Calculated properties

tetragonal gold indium telluride (AuInTe₂) (#121) was studied in r²SCAN + spin-orbit coupling, where its intrinsic S at 900 K equals -403 uV/K.
Within HSE06 + spin-orbit coupling, tetragonal barium magnesium silicide (BaMgSi) (#129) is found to have a Seebeck tensor component S_aa at room temperature without doping of 17 uV/K, a Seebeck tensor component S_aa at 600 K without doping of 29 uV/K, a Seebeck tensor component S_aa at 900 K without doping of 36 uV/K, an intrinsic S_cc(300 K) of -6 uV/K, an intrinsic S_cc(600 K) of -16 uV/K and an intrinsic S_cc(900 K) of -29 uV/K.